DFT results

fcc Cu(111) / bcc Mo(001) junction, listed from the bottom up, matched at 9:5 surface cells, strained by up to 1.1%, each crystal's close-packed rows turned from the last one's by 16°
functional: DFT-r2SCAN
remark: an idealized interface
net Bader charge per unit area of the lower Cu: -3.2 e/nm²
net Bader charge of the upper Mo normalised to interface area: 3.2 e/nm²

fcc Cu(111) / 3 atomic planes of N-terminated rock-salt TiN(111) / hcp Ru(0001) junction, listed from the bottom up, matched at 13:9:12 surface cells, strained by up to 2.5%, each crystal's close-packed rows turned from the last one's by 14° then 30°
functional: DFT-r2SCAN
remark: an idealized interface
net Bader charge per unit area of the lower Cu: 4.4 e/nm²
Q_Bader/A of the TiN: -10.4 e/nm²
net Bader charge of the upper Ru normalised to interface area: 6.0 e/nm²

the fcc Cu(111) / 1 atomic plane of bcc W(110) / fcc Cu(111) junction, listed from the bottom up, matched at 9:7:9 surface cells, strained by up to 1.7%, each crystal's close-packed rows turned from the last one's by 7° then 7°, the two leads aligned
functional: DFT-r2SCAN
remark: an idealized interface
net Bader charge per unit area of the lower Cu: -2.0 e/nm²
net Bader charge per unit area of the W: 4.0 e/nm²
net Bader charge of the upper Cu normalised to interface area: -2.0 e/nm²

the fcc Cu(111) / fcc Ir(111) junction, listed from the bottom up, matched at 13:12 surface cells, strained by up to 1.7%, each crystal's close-packed rows turned from the last one's by 16°
functional: DFT-r2SCAN
remark: an idealized interface
net Bader charge per unit area of the lower Cu: 2.1 e/nm²
net Bader charge of the upper Ir normalised to interface area: -2.1 e/nm²

fcc Cu(111) / 3 atomic planes of Ta-terminated rock-salt TaN(111) / hcp Ru(0001) junction, listed from the bottom up, matched at 13:9:12 surface cells, strained by up to 1.4%, each crystal's close-packed rows turned from the last one's by 14° then 30°
functional: DFT-r2SCAN
remark: an idealized interface
net Bader charge per unit area of the lower Cu: -4.5 e/nm²
Q_Bader/A of the TaN: 10.3 e/nm²
net Bader charge of the upper Ru normalised to interface area: -5.7 e/nm²

fcc-Cu(111)/hcp-Ru(0001)/fcc-Cu(111) with a 2-atomic-layer Ru film, listed from the bottom up, coherent, strained by up to 6.5%, close-packed rows parallel, the two leads aligned
functional: DFT-r2SCAN
remark: an idealized interface; a layer is distorted or partly rebuilt
net Bader charge per unit area of the lower Cu: 0.4 e/nm²
net Bader charge per unit area of the Ru: -0.7 e/nm²
net Bader charge of the upper Cu normalised to interface area: 0.4 e/nm²

fcc Cu(111) / D513 Ni2Al3(11-20) junction, listed from the bottom up, matched at 12:2 surface cells, strained by up to 2.8%, close-packed rows parallel
functional: DFT-r2SCAN
remark: an idealized interface
net Bader charge per unit area of the lower Cu: -3.8 e/nm²
net Bader charge per area of the upper Ni2Al3: 3.8 e/nm²

fcc Cu(111) / 4 atomic planes of CsCl-type NiAl(110) / fcc Cu(111) junction, listed from the bottom up, matched at 16:8:16 surface cells, strained by up to 3.3%, each crystal's close-packed rows turned from the last one's by 10° then 10°, the two leads aligned
functional: DFT-r2SCAN
remark: an idealized interface
net Bader charge per unit area of the lower Cu: -3.0 e/nm²
Q_Bader/A of the NiAl: 6.0 e/nm²
net Bader charge of the upper Cu normalised to interface area: -3.0 e/nm²

fcc-Cu(111)/I4/mmm-Pt2Si(112) interface, listed from the bottom up, matched at 16:4 surface cells, strained by up to 2.4%, each crystal's close-packed rows turned from the last one's by 10°
functional: DFT-r2SCAN
remark: an idealized interface
net Bader charge per unit area of the lower Cu: 1.2 e/nm²
net Bader charge per area of the upper Pt2Si: -1.2 e/nm²

about 10 Å of melt-quenched TaN sandwiched between fcc Cu(111) contacts, the lowest in energy of 3 small samples, listed from the bottom up, close-packed rows parallel, the two leads aligned
functional: DFT-r2SCAN
remark: a learned potential made the glass
net Bader charge per unit area of the lower Cu: -3.5 e/nm²
Q_Bader/A of the TaN: 5.0 e/nm²
net Bader charge of the upper Cu normalised to interface area: -1.5 e/nm²

fcc Cu(111) / L12 Al3Sc(111) junction, listed from the bottom up, matched at 16:3 surface cells, strained by up to 0.5%, each crystal's close-packed rows turned from the last one's by 30°
functional: DFT-r2SCAN
remark: an idealized interface
net Bader charge per unit area of the lower Cu: -6.0 e/nm²
net Bader charge per area of the upper Al3Sc: 6.0 e/nm²

the fcc Cu(111) / fcc Rh(111) junction, the lowest in energy of 3 small samples, listed from the bottom up, matched at 13:12 surface cells, strained by up to 1.1%, each crystal's close-packed rows turned from the last one's by 16°, with about 50% of the atoms exchanged at random between the two interfacial planes
functional: DFT-r2SCAN
remark: the mixing is imposed, and needn't be stable
net Bader charge per unit area of the lower Cu: 3.1 e/nm²
net Bader charge of the upper Rh normalised to interface area: -3.1 e/nm²

(111)/(010) interphase boundary between fcc copper and FeB-structure HfSi, listed from the bottom up, matched at 12:2 surface cells, strained by up to 2.3%, each crystal's close-packed rows turned from the last one's by 1°
functional: DFT-r2SCAN
remark: an idealized interface
net Bader charge per unit area of the lower Cu: -2.7 e/nm²
net Bader charge per area of the upper HfSi: 2.7 e/nm²